DFT results

Calculations on a thin film exposing the (100) face of Ge2 Mn1 Rh1 Sr1 (t ≈ 8 Å, outermost Mn atoms replaced with Fe) with PBEsol yield a density of states within about 0.2 eV of the Fermi level of 0.599 states/eV per atom, a spin polarisation near the Fermi level of -16.61 % and a largest spin moment on one atom of 2.769 μB. Calculations on a Cl-for-Se substitution (ClSe) (site 1 of 2) in Ir4 La1 Se8 (No. 166) (on 1 of 16 sublattice sites) with r2SCAN yield a density of states within about 0.4 eV of the Fermi level of 0.268 states/eV per atom. With PBEsol+DMFT, we obtain for a thin film exposing the (010) face of Ir1 Ni1 O4 (film thickness ca. 12 Å, Miller indices {110} in the underlying tetragonal lattice, C substitution at the outermost O positions) a largest lasting moment of a d shell in the paramagnet of 1.124 μB, a largest instantaneous moment of a d shell of 1.542 μB and a mass enhancement of the quasiparticles of 2.450. Calculations on Ta substituting for Nb in GdNbO4 (C2/c) (1 in 4) with PBEsol yield a net spin moment of the cell of 28 μB and a largest spin moment on one atom of 6.873 μB. Calculations on the (110) surface plane of Cl1 O2 Sb1 Sr1 (No. 11) (slab thickness = 10.5 Å) with r2SCAN yield a surface energy of 0.40 J/m². Calculations on the (101) surface plane of Si1 Ta1 Ti1 (No. 129) (slab thickness = 9.6 Å) with HSE06 yield a work function of 3.30 eV. Calculations on the (010) surface plane of Cu1 Sr2 (No. 62) (slab thickness = 6.4 Å) with PBEsol (remark: doubtful) yield a density of states within about 0.2 eV of the Fermi level of 0.796 states/eV per atom. Calculations on the (001) surface of Mg2Au9 (C2/m) (12.4 Å film) with PBEsol yield a work function of 4.88 eV. Calculations on the (11-20) surface plane of Al1 C2 Ru1 Zr4 (No. 187) (slab thickness = 4.9 Å) with r2SCAN yield a work function of 3.38 eV. Calculations on the (100) surface plane of Mo1 Ta3 (No. 139) (slab thickness = 6.9 Å) with PET-OMAD-S (machine-learned potential) yield a surface energy of 2.68 J/m². With r2SCAN, we obtain for a neutral Al vacancy (site 2 of 6) in YInAl6N8 (Pm) (32-atom cell) a mean outward shift of the defect site's first shell of neighbours of 0.262 Å and a largest shift of a host atom of 0.304 Å. With r2SCAN, we obtain for a Pt-for-Si substitution (PtSi) (site 4 of 5) in 15R-SiC (No. 160) (on 1 of 35 sublattice sites) (remark: doubtful) a largest spin moment on one atom of 0.439 μB. With r2SCAN, we obtain for the (001) surface plane of Ga1 La2 Te1 (No. 63) (slab thickness = 17.4 Å) a computed band gap of 0.00 eV. Calculations on Cr6 Ga1 Ge1 (No. 200) with r2SCAN yield a density of states within about 0.4 eV of the Fermi level of 0.693 states/eV per atom. Calculations on a neutral Te vacancy (site 8 of 8) in CdZn7Te8 (P3m1) (48-atom cell) with HSE06 yield a computed widest gap near the Fermi level of 1.898 eV and a computed gap between filled and empty levels of 1.898 eV. Calculations on a thin film exposing the (100) face of Al3 Pd1 Sr1 (t ≈ 13 Å, outermost Al atoms replaced with Sn) with mBEEF yield a work function of 4.03 eV. With rev-vdW-DF2, we obtain for the (100) surface plane of Ag8 Al3 (No. 12) (slab thickness = 8.8 Å) a density of states within about 0.2 eV of the Fermi level of 0.348 states/eV per atom. With PBEsol, we obtain for Ba8Ag2AsP (C2/m) a density of states within about 0.4 eV of the Fermi level of 1.086 states/eV per atom and an energy of mixing from Ba4AgP and Ba4AgAs in the P2/m structure of 0.207 meV/atom. With r2SCAN+rVV10, we obtain for a sheet of FeMoO4Cl (P4/nmm) (1 layer) (remark: not the ground state) a largest spin moment on one atom of 4.020 μB. With TM, we obtain for the (100) surface plane of As1 Rh1 (No. 62) (slab thickness = 14.1 Å) a work function of 4.95 eV. Calculations on a (010) film of TiNb3Ga2 (about 13 Å thick (on the ordered crystal's own axes)) with BEEF-vdW yield a density of states within about 0.2 eV of the Fermi level of 1.000 states/eV per atom. With MACE-MPA-0+D3(BJ) (machine-learned potential), we obtain for Al substituting for Cd in CdHg2SeTe2 (I-4m2) (1 in 5) a substitution energy of 0.18 eV. Calculations on Cl substituting for Se (next to 3 K, 2 Sr and 1 Th) in K2SrThSe4 (P2/m) (1 in 16) with r2SCAN (remark: doubtful: the moment doesn't fit the electron count, so bands are partly filled on this k-mesh) yield a net spin moment of the cell of 0.833 μB and a largest spin moment on one atom of 0.087 μB. Calculations on an In-for-Ir substitution (InIr) in Ca5 Ir3 O12 (No. 189) (on 1 of 6 sublattice sites) with r2SCAN yield a density of states within about 0.4 eV of the Fermi level of 0.551 states/eV per atom. With PBEsol, we obtain for the (311) surface plane of L12 TiPd3 (slab thickness = 3.5 Å) a density of states within about 0.2 eV of the Fermi level of 0.759 states/eV per atom. Calculations on Fe2 O7 P2 (No. 12) with HSE06 yield a net moment of 0.73 μB per atom. With r2SCAN-L, we obtain for the (10-11) surface plane of Ga8 Mg1 Ni6 (No. 148) (slab thickness = 11.2 Å) a density of states within about 0.2 eV of the Fermi level of 0.376 states/eV per atom. Calculations on Lu substituting for Ba (site 3 of 3) in Ba4Ta2O9 (P63/m) (1 in 8) with PBEsol yield a substitution energy of 0.57 eV. With PET-OMAD-S (machine-learned potential), we obtain for a Sb-for-As substitution (SbAs) in As1 Mg2 P3 Si2 (No. 5) (on 1 of 8 sublattice sites) a substitution energy of 0.74 eV. With PET-OMAD-S (machine-learned potential), we obtain for a neutral Pd-on-Ir antisite (PdIr) in Ir2 Pd1 Ti3 (No. 123) (relative to the pure elements, supercell of 24 atoms) a defect formation energy of 0.64 eV. With HSE06, we obtain for the (11-20) surface plane of Au1 Co1 In1 (No. 156) (slab thickness = 4.4 Å) a net moment of 0.63 μB per atom. Calculations on the neutral Sb vacancy (VSb) in Ba3 In1 O9 Sb2 (No. 164) (supercell size: 45 atoms) with r2SCAN yield a mean outward shift of the defect site's first shell of neighbours of 0.238 Å and a largest shift of a host atom of 0.269 Å.